Simulation summary

- Mg4Rh2Ag3 in P-3m1: optB86b-vdW (remark: doubtful: it includes the strain energy of another functional's geometry) formation enthalpy -0.30 eV per atom
- monoclinic W2VHfO10 in Cm: DFT (r2SCAN) formation enthalpy -2.63 eV per atom
- AgAu3Sb in C2/c: DFT (PBEsol) formation enthalpy 0.02 eV per atom
- Ta3Ti3In2 in I4mm: hybrid DFT (HSE06) formation enthalpy 0.03 eV per atom
- LaGaSbBi in C2221: DFT (r2SCAN) formation enthalpy -0.76 eV per atom
- rhombohedral ScSbSe3 in R3m: r2SCAN+D3(BJ) formation enthalpy -1.10 eV per atom
- Ti2Au2C in R-3m: hybrid DFT (HSE06) (remark: doubtful: it includes the strain energy of another functional's geometry) formation enthalpy -0.62 eV per atom
- monoclinic Bi4ScSbTe9 in Cm: MS-B86bl (remark: doubtful: it includes the strain energy of another functional's geometry) formation enthalpy -0.36 eV per atom